[r2SCAN-D4//ωB97X-D3(BJ)] reactant complex of the gas-phase abstraction Ir(Me-amd)(CO)2 + OH → Ir(CH3NC(CH2)NCH3)(CO)2 + H2O, doublet; Me-amd: N,N'-dimethylacetamidinate (remark: not checked against measurements): 298 K enthalpy referenced to the isolated reactants = -136.3 kJ mol⁻¹